DFT (PBEsol) run on Al5P2As2Bi in R3m (remark: without LO-TO splitting) finished: highest zone-center phonon frequency = 427 cm-1